{"formula": "Y2ZnSi", "sg": "C2/m", "xc": "PBEsol", "bulk modulus [GPa]": 76}